First-principles data

## monoclinic Ti$_{4}$RhAu$_{7}$ (C2/m)
DFT (r2SCAN) results
density of states within about 0.4 eV of the Fermi level: 0.753 states/eV per atom
spin polarisation near the Fermi level: 29.52 %
highest zone-centre vibration of the computed cell: 237.7 cm⁻¹
largest spin moment on one atom: 1.043 μB
energy of mixing from TiRh2 and TiAu2 in the Cmmm structure: 19.72 meV/atom

## monoclinic PdAuZn (Cm), -0.75% biaxial strain in the (001) plane
DFT (r2SCAN) results
density of states within about 0.2 eV of the Fermi level: 0.215 states/eV per atom
energy relative to the unstrained cell: 1.130 meV/atom
mean in-plane stress, positive in tension: -1.564 GPa

## rhombohedral NaO$_{3}$At (R3c)
DFT-PBEsol results
mean electron mass: 0.24 electron masses

## cubic Al$_{3}$BN$_{4}$ (P$\bar{4}$3m), +1% biaxial strain in the (110) plane
DFT-PBEsol results
remark: without LO-TO splitting
top optical phonon: 753 cm⁻¹

## rhombohedral zinc silicon nitride (R3m), on the lattice of ZnGeN2
PBEsol0 results
theoretical band gap: 2.24 eV

## BeZnSe2 (Pmn21)
DFT (r2SCAN) results
volume: 19.8 Å³ per atom

## Sc6Sn2C (Fm-3m), on the lattice of Sc6Sn2O
mBEEF results
density of states within about 0.2 eV of the Fermi level: 1.037 states/eV per atom

## MAX-phase V$_{2}$GaC, +1.2% uniaxial strain along [11-20]
DFT (r2SCAN) results
volume: 11.9 Å³ per atom

## HfTaN (Pmn21)
DFT (r2SCAN) results
volume: 14.2 Å³ per atom

## tetragonal MgZrPd$_{2}$ (P4/mmm)
DFT (r2SCAN) results
remark: doubtful: it includes the strain energy of another functional's geometry
energy of formation: -0.67 eV per atom

## Mg6AlSn (P4/mmm)
PET-OMat-S (machine-learned potential) results
elastic constant C44: 21.63 GPa
Poisson's ratio (Hill average): 0.305
longitudinal speed of sound in a polycrystal: 4.876 km/s
transverse speed of sound in a polycrystal: 2.581 km/s
elastic Debye temperature: 307.5 K

## SnHfO3 (Pm-3m)
DFT (r2SCAN) results
theoretical band gap: 2.12 eV

## tetragonal Cs$_{3}$AuI$_{2}$ (I4/mmm)
DFT-PBEsol results
energy of formation: -1.17 eV per atom

## HfZrTiN3 (P-3m1)
DFT (r2SCAN) results
energy of formation: -1.90 eV per atom

## monoclinic InAl$_{3}$P$_{2}$Sb$_{2}$ (Cm), +1% biaxial strain in the (001) plane
DFT (r2SCAN) results
remark: without LO-TO splitting
top optical phonon: 416 cm⁻¹

## rhombohedral zirconium(IV) telluride (R$\bar{3}$m), +1% biaxial strain in the (0001) plane, other dimensions held
rVV10 results
density of states within about 0.2 eV of the Fermi level: 0.287 states/eV per atom
mean Fermi velocity: 4.221 10⁵ m/s
energy relative to the unstrained cell: 1.430 meV/atom
mean in-plane stress, positive in tension: 0.748 GPa